When SrCd2YTe4 (P2/m) is calculated with r2SCAN, the density of states N(E) averaged over approximately E<sub>F</sub> ± 0.2 eV is 0.503 states/eV per atom, the G<sub>VRH</sub> is 16.00 GPa, the Hill Young's modulus E<sub>H</sub> is 42.24 GPa, the ν (Hill average) is 0.320, the longitudinal acoustic velocity (polycrystalline average) is 3.207 km/s and the speed of sound (shear waves, polycrystal) is 1.649 km/s.